DFT results

## SrCaHf2O6 (Cmmm)
r2SCAN+D3(BJ)-ATM results
bulk modulus B: 169 GPa

## CsAuSe (Cmcm), +2.25% biaxial strain in the (001) plane, other dimensions held
r²SCAN results
lowest q = 0 optical phonon frequency ν_opt (minus sign if imaginary): 11.33 cm⁻¹